DFT results

Calculations on the C(i)–Sb(Si) center in diamond cubic elemental silicon (space group Fd-3m) (charge +2, spin 1/2, about Cs symmetry, nucleus: Si with 1 C at 1.82 Å, 2 Si at 2.33 Å and 1 Sb at 2.68 Å, 1.82 Å from the atom with the most spin) with HSE06 hybrid DFT yield a N↑ − N↓ in the atom's Voronoi cell of 0.012 electrons, a s-orbital spin population in the atom's PAW sphere of -0.004 electrons, a local p-channel spin population (PAW-sphere projection) of -0.010 electrons and an integrated d spin density inside the atomic PAW sphere of 0.013 electrons.